First-principles data

Q: What does transition-state theory on r²SCAN+rVV10 give for the reaction Si-CH3 + CH3OH → Si-OCH3 + CH4 of one molecule with one Si-CH3 bond in organosilicate glass (SiCOH) with one methyl group to each Si (modelled as Si22C22O33H66) (at one 1.84 Å bond picked as typical, with the attacked Si bonded to 3 O and 1 C, and the leaving C to 3 H and 1 Si at angles of 110°, 111° and 112° to the bond) (remark: not checked against measurements; the glass is a bond-switching model; no tunnelling or back reaction)?
A: The log10 of the prefactor in s⁻¹ (including the zero-point term, 25 °C) is 14.2, the log10 of the rate constant in s⁻¹ (once the molecule is beside the bond, 400 °C) is -0.7, the log10 of the rate per bond in s⁻¹ (in equilibrium with the gas at 1 bar, 400 °C) is -9.2, the log10 of the prefactor in s⁻¹ (including the zero-point term, 400 °C) is 13.1, the log10 of the rate constant in s⁻¹ (once the molecule is beside the bond, 900 °C) is 4.9 and the log10 of the rate per bond in s⁻¹ (in equilibrium with the gas at 1 bar, 900 °C) is -3.3.

Task: estimate the transition-state theory on r²SCAN+rVV10 result for the reaction Si-O + H2S → Si-SH + H-O of one molecule with one Si-O bond in PSG with a cation fraction P/(P + Si) of 1/9 (model Si32P4O74) (attack on Si bonded to 4 O, cleaving one 1.63 Å bond to O that bridges 2 Si at 137°, site chosen for low product energy) (remark: not checked against measurements; the glass is a bond-switching model; no tunnelling or back reaction).
Answer: log10 of the prefactor in s⁻¹ (including the zero-point term, 900 °C) 10.2

Task: estimate the transition-state theory on r²SCAN+rVV10 result for the reaction Si-O + CH3OH → Si-OCH3 + H-O of one molecule with one Si-O bond in porous organosilicate glass (SiCOH) with two methyl groups to three Si (modelled as Si27C18O45H54) (at one 1.62 Å bond picked as typical, with the attacked Si bonded to 3 O and 1 C, and the leaving O to 2 Si at an angle of 150° to the bond) (remark: not checked against measurements; the glass is a bond-switching model; no tunnelling or back reaction).
Answer: log10 of the prefactor in s⁻¹ (including the zero-point term, 900 °C) 11.7

Q: What does transition-state theory on r²SCAN+rVV10 give for the reaction Si-H + HBr → Si-Br + H2 of one molecule with one Si-H bond in amorphous SiC:H with a hydrogen content of 42 at.% (simulation cell Si40C44H60) (cleavage of one typical 1.48 Å bond between the attacked Si (bonded to 1 H, 3 C) and H (bonded to 1 Si)) (remark: not checked against measurements; the glass is a bond-switching model; no tunnelling or back reaction)?
A: The log10 of the prefactor in s⁻¹ (including the zero-point term, 900 °C) is 12.7.

Q: What does transition-state theory on r²SCAN+rVV10 give for the reaction Si-O + H2S → Si-SH + H-O of one molecule with one Si-O bond in amorphous silicon oxycarbide with 9% C and no H (modelled as Si42C10O64) (at one 1.66 Å bond picked as typical, with the attacked Si bonded to 3 O and 1 C, and the leaving O to 2 Si at an angle of 129° to the bond) (remark: not checked against measurements; the glass is a bond-switching model; rough, as the saddle's unstable mode wasn't resolved; a higher saddle may lie on the way; no tunnelling or back reaction)?
A: The log10 of the prefactor in s⁻¹ (including the zero-point term, 25 °C) is 9.2, the log10 of the rate constant in s⁻¹ (once the molecule is beside the bond, 400 °C) is -11.3, the log10 of the rate per bond in s⁻¹ (in equilibrium with the gas at 1 bar, 400 °C) is -14.7, the log10 of the prefactor in s⁻¹ (including the zero-point term, 400 °C) is 9.8, the log10 of the rate constant in s⁻¹ (once the molecule is beside the bond, 900 °C) is -2.1 and the log10 of the rate per bond in s⁻¹ (in equilibrium with the gas at 1 bar, 900 °C) is -6.5.